Compound & Symmetry & Method & DOS within ~0.4 eV of E$_F$ [states/eV per atom] \\
\hline
Mo$_2$CoAl$_9$ intermetallic & P1, triclinic & r2SCAN meta-GGA & 0.468 \\